formula	space group	system	experiment	method	remark	result
vacancy-ordered double perovskite cesium chlorostannate (110)	Fm3̄m, no. 225	3.7 Å thick film	-	HSE06@PBE	-	valence band maximum below the vacuum level 8.0 eV
GdScSi₂ (110)	Amm2, no. 38	8.4 Å thick film	-	PBE	-	average nearest-neighbor distance 2.622 Å; film thickness measured between the outermost atomic centers 7.027 Å; separation of the closest pair of atoms 2.408 Å
ClCs₂F₅Pt	I4mm, no. 107	-	-	r2SCAN+SOC	doubtful: the cell and its end members may not have kept one structure	formation energy referenced to the Fm3̄m phases of Cs₂PtF₆ and Cs₂PtCl₆ 18.31 meV per atom
ilmenite-type zinc metagermanate	-	neutral interstitial F (Fᵢ), 40-site supercell	-	PBEsol	-	max. displacement of host atoms 0.255 Å
C₆Nb₅Si	P31m, no. 157	-	-	MACE-MPA-0 (machine-learned potential)	-	VRH shear modulus G 65.55 GPa; polycrystalline Young's modulus (Hill) 179.4 GPa; maximum zone-centre vibrational frequency of the computational cell 537.9 cm^-1
Be4CuZn	F-43m	neutral Cu vacancy, 48-atom cell, from the pure elements	-	SevenNet-l3i5 (machine-learned potential)	-	ΔEf 0.7 eV
ordered InTe₀.₅Se₀.₅	R3m, no. 160	-	-	PBE+D3(BJ)	doubtful: the gap is so narrow that the bands may be crossed or inverted	calculated Eg 0.1 eV
rhombohedral Bi	R-3m	(11-20) surface, 11.5 Å film	Bi (A7, R-3m): work function = 4.36 eV (photoelectric)	PBE	doubtful	workfunction 4.2 eV
2H-vanadium(IV) sulfide	P6₃/mmc, no. 194	two-dimensional (2D) nanosheet, 3 layers thick	-	PBE+D3(BJ)	-	workfunction 6.0 eV
As₂BrClSSe	Pm, no. 6	-	-	LDA	doubtful: it includes the strain energy of another functional's geometry	formation energy referenced to the P21/m phases of As₂SSeBr₂ and As₂SSeCl₂ 2.616 meV per atom
trigonal Te	P3221	(0001) surface, 9.9 Å film	Te (P3121): work function = 4.7 eV (contact potential)	PBE	-	workfunction 4.4 eV
ordered CdS₀.₂Te₀.₈	Cm, no. 8	-	-	HSE06@PBE	-	calculated largest gap near EF 0.953 eV; calculated energy gap between occupied and unoccupied states 0.953 eV
TiSnSSe3	Pm	sheet, 2 layers	-	PBE+D3(BJ)	-	workfunction 5.7 eV
ordered SnS₁.₇₅Se₀.₂₅	R3m, no. 160	As on the S site (AsS) (site 2 of 3), site fraction 1/14	-	TPSS	doubtful: it includes the strain energy of another functional's geometry	substitution energy E_sub 1.9 eV
BiCa₂NbO₆	Amm2, no. 38	La on the Ca site (LaCa), site fraction 1/8	-	PBEsol	-	substitution energy E_sub -0.3 eV
ordered Hf₀.₅Ti₀.₅Ge₀.₅Si₁.₅	C2, no. 5	-	-	PBE	doubtful: it includes the strain energy of another functional's geometry	enthalpy of formation -0.5 eV/atom
GaBP2	P3m1	(11-20) surface, 7.0 Å film	-	RPBE	-	valence band maximum below the vacuum level 5.1 eV
BeS₂SeZn₂ (010)	Imm2, no. 44	16.7 Å thick film	-	PBEsol	-	CBM depth below vacuum 3.3 eV
Cd2SSe	P3m1	(11-20) surface, 8.6 Å film	-	GLLB-SC	-	calculated Eg 3.1 eV
ordered In₀.₈Al₀.₂P₀.₈As₀.₂	Cm, no. 8	-	-	r2SCAN	-	average distance between In and its 4 nearest neighbours 2.566 Å
HfWO4	Pmn21	(100) surface, 9.1 Å film	-	PBE	-	average nearest-neighbor distance 1.961 Å; film thickness measured between the outermost atomic centers 8.085 Å; separation of the closest pair of atoms 1.903 Å
AgCr₄InSe₈	F4̄3m, no. 216	neutral Ag-on-Se antisite defect (AgSe) (next to 3 Cr and 1 In), 28-atom cell, chemical potentials of the pure elements	-	LDA	doubtful: it includes the strain energy of another functional's geometry	ΔEf 2.5 eV
ordered Sn₀.₂₅Ge₀.₇₅ (112̄0)	P3m1, no. 156	slab thickness 8.3 Å, H-passivated	-	r2SCAN	-	CBM depth below vacuum 3.4 eV
PtSn3P2	P1	Ge substituting for P (site 1 of 4), 8.33% Ge	-	r2SCAN	-	cell length a 5.432 Å; cell length b 6.088 Å; lattice constant c 8.901 Å; average of the 4 shortest interatomic distances from the doping site 2.591 Å; relative variation of the volume per atom 0.517 %
AlC₂Zr (110)	P4/mmm, no. 123	6.8 Å thick film	-	LDA	-	DOS within ~0.2 eV of EF 0.550 states/eV per atom
ordered In₀.₅Al₀.₅Sb	P3m1, no. 156	-	-	PBEsol	-	cell length a 4.470 Å; lattice constant c 7.361 Å
GeSb₂SnTe₅	Cm, no. 8	-	-	PET-OMat-S (machine-learned potential)	-	volume 34 Å3/atom
open-framework elemental silicon (Si24)	Cmcm, no. 63	neutral Si vacancy (VSi) (site 3 of 3), 36-atom cell, chemical potentials of the pure elements	-	LDA	doubtful: it includes the strain energy of another functional's geometry	ΔEf 3.8 eV
AlBiO₆Sc₂	R3, no. 146	-	-	PBEsol	-	C33 217.4 GPa; C44 77.11 GPa; maximum zone-centre vibrational frequency of the computational cell 669.3 cm^-1; formation energy referenced to the R3 phases of Sc₃BiO₆ and Al₃BiO₆ -11.81 meV per atom; νH 0.295; polycrystalline longitudinal elastic wave velocity vl 6.598 km s⁻¹
C₃NbTa₅	Cm, no. 8	-	-	PBE	-	average distance between C and its 6 nearest neighbours 2.190 Å
A15 Mo₃Os	-	neutral interstitial O (Oᵢ), supercell size: 32 atoms, chemical potential limit: Os-rich	-	r2SCAN+D3(BJ)-ATM	-	ΔEf -0.2 eV
Ba₂O₆TaTi	P4/mmm, no. 123	neutral vacant Ba site (VBa), 30-atom cell, chemical potentials of the pure elements	-	SevenNet-0 (machine-learned potential)	-	ΔEf 2.6 eV